DFT results

r²SCAN+rVV10 gives rhombohedral PtBa₂K₂ (R3m, #160) an energy width of the hyperbolic regime of 0.00 eV, a C* of 31, a lightness L* of 65, a CIELAB red–green component of 10, a b* component in CIE L*a*b* color space of 29 and a lowest plasma energy ħω_p over all polarisations of 2.03 eV.